DFT results

Crystal & Space group & System & Functional & Remark & Surface energy γ [J m⁻²] \\
\hline
Mo2Ti3Zn & P4/mmm, No. 123 & (101) face, slab thickness = 6.0 Å & r2SCAN+SOC & doubtful: it includes the strain energy of another functional's geometry & 2.4 \\
LaNi4Sn2Y & P-6m2, No. 187 & (11-20) face, slab thickness = 4.3 Å & GGA-PBEsol & - & 1.3 \\
C2GaGeSc4 & P-6m2, No. 187 & (11-20) face, slab thickness = 8.2 Å & HISS & doubtful: it includes the strain energy of another functional's geometry & 1.6 \\
BaIrO5 & P-1, No. 2 & (001) face, slab thickness = 13.2 Å & MACE-MPA-0 (machine-learned potential) & - & 0.3 \\
Cu2KNaTe2 & P-3m1, No. 164 & (11-20) face, slab thickness = 6.6 Å & MACE-MPA-0 (machine-learned potential) & - & 0.4 \\
Mo2Ta3W2 & P-1, No. 2 & (010) face, slab thickness = 17.9 Å & HSE & doubtful: it includes the strain energy of another functional's geometry & 3.6 \\
GaH2K & Cmcm, No. 63 & (001) face, slab thickness = 18.0 Å & PET-OMat-S (machine-learned potential) & - & 0.5 \\
SrNiO3 & P63mc & (10-10) surface, 13.9 Å film & r²SCAN & - & 0.7 \\
AuCuPdSn2 & P3m1, No. 156 & (11-20) face, slab thickness = 8.8 Å & r²SCAN & - & 0.7 \\
Ge3O8Zn2 & C2/m, No. 12 & (100) face, slab thickness = 14.4 Å & GGA-PBEsol & - & 0.5 \\
AuClCsRb & R3m, No. 160 & (11-20) face, slab thickness = 14.4 Å & MS0 & doubtful: it includes the strain energy of another functional's geometry & 0.2 \\
Au3In4Bi3 & P3m1 & (11-20) surface, 4.4 Å film & HSE12 & doubtful: it includes the strain energy of another functional's geometry & 0.4 \\
potassium dichloroiodate & C2/c, No. 15 & (001) face, slab thickness = 8.7 Å & GGA-PBEsol & - & 0.1 \\
Mo8Ta2W & C2/m, No. 12 & (001) face, slab thickness = 20.5 Å & EAM (force field) & - & 2.6 \\
CoNi2Si2Ti & P21/m, No. 11 & (001) face, slab thickness = 13.9 Å & HSE & doubtful: it includes the strain energy of another functional's geometry & 2.6 \\
AgGaZn2 & P4/mmm, No. 123 & (110) face, slab thickness = 4.8 Å & GGA-PBEsol & - & 0.6 \\